Simulation summary

DFT (PBE) gives Mg3Cd2Be3S8 (#35) (remark: doubtful: it includes the strain energy of another functional's geometry) an enthalpy of formation of -1.03 eV per atom.
DFT-LDA predicts that an atomically thin sheet of Si2CO2 (#119) (1 layer) has an enthalpy of formation of -1.69 eV per atom.
DFT (PBEsol) predicts that Tl2Ga2Se2TeS (#42) has an enthalpy of formation of -0.48 eV per atom.
SCAN predicts that In6P2As3Sb (#8) (remark: doubtful: it includes the strain energy of another functional's geometry) has an enthalpy of formation of -0.29 eV per atom.
r2SCAN+rVV10 gives In4Se3S (#221) an enthalpy of formation of -0.56 eV per atom.
MACE-MPA-0 (machine-learned potential) predicts that V2MnFe (P4/mmm) has an enthalpy of formation of -0.24 eV per atom.
DFT-LDA gives Se2SiO6 (P21/c) an enthalpy of formation of -1.72 eV per atom.
DFT (PBE) predicts that Zr4CN3 (Cmmm) (remark: doubtful) has an enthalpy of formation of -1.59 eV per atom.
DFT (PBEsol) gives Ge2Sb2Se2Te3 (Cm) an enthalpy of formation of -0.11 eV per atom.
SevenNet-0 (machine-learned potential) gives Rh2CdGe3 (#42) an enthalpy of formation of -0.38 eV per atom.
optB88-vdW predicts that Zr3CuAu3Pb2 (#189) has an enthalpy of formation of -0.15 eV per atom.
revTPSS predicts that Th2SiGeO8 (#119) has an enthalpy of formation of -3.10 eV per atom.
LAK predicts that an atomically thin sheet of B2CSe (#160) (1 layer) (remark: doubtful: it includes the strain energy of another functional's geometry) has an enthalpy of formation of 0.25 eV per atom.
SevenNet-0+D3(BJ) (machine-learned potential) gives an atomically thin sheet of ScSb3SeTe5 (#8) (1 layer) an enthalpy of formation of -0.34 eV per atom.
PET-OMat-S (machine-learned potential) predicts that Hf2Te3S3 (#6) (remark: doubtful: it includes the strain energy of another functional's geometry) has an enthalpy of formation of -0.84 eV per atom.
DFT (PBEsol) predicts that TaVNb2Se10 (#6) has an enthalpy of formation of -0.34 eV per atom.
DFT (PBE) gives In3Al2As4Sb (#8) (remark: doubtful: it includes the strain energy of another functional's geometry) an enthalpy of formation of -0.26 eV per atom.
rVV10 gives Hf3S5Se (Cm) (remark: doubtful: it includes the strain energy of another functional's geometry) an enthalpy of formation of -1.62 eV per atom.
PBEsol+D3(BJ) gives HgInAlO4 (#160) (remark: doubtful: it includes the strain energy of another functional's geometry) an enthalpy of formation of -1.74 eV per atom.
DFT (PBE) predicts that Ni2GeSi (Pmn21) has an enthalpy of formation of -0.40 eV per atom.
PET-OMat-S (machine-learned potential) predicts that Al2SbAs (Pmn21) has an enthalpy of formation of -0.29 eV per atom.
DFT (PBE) gives Na4Zn2SnGeO8 (#2) an enthalpy of formation of -1.61 eV per atom.
DFT (PBEsol) gives VReSi4 (C2/m) (remark: doubtful: it includes the strain energy of another functional's geometry) an enthalpy of formation of -0.54 eV per atom.
SevenNet-0 (machine-learned potential) predicts that an atomically thin sheet of orthorhombic GeSe (1 layer) (remark: doubtful: it includes the strain energy of another functional's geometry) has an enthalpy of formation of -0.19 eV per atom.